First-principles data

r2SCAN predicts that VFeB2 (vanadium iron boride) in No. 38 has a density of states within about 0.2 eV of the Fermi level of 0.452 states/eV per atom, a mean Fermi velocity of 3.111 10⁵ m/s, a spin polarisation near the Fermi level of -2.59 % and a largest spin moment on one atom of 2.041 μB. r2SCAN predicts that a (11-20) slab of ZrTiNbN3 (zirconium titanium niobium nitride) in No. 156 (thickness t = 6.2 Å) (remark: doubtful: it includes the strain energy of another functional's geometry) has a surface energy of 2.62 J/m². r2SCAN+D3(BJ) predicts that P substituting for O in bismuth oxysulphide in No. 139 (1 out of 10) (remark: doubtful: the moment doesn't fit the electron count, so bands are partly filled on this k-mesh) has a calculated widest gap near the Fermi level of 0.684 eV and a calculated gap between filled and empty levels of 0.000 eV. r2SCAN predicts that Hf2TiN3 (hafnium titanium nitride) in No. 71 has a calculated band gap of 0.00 eV.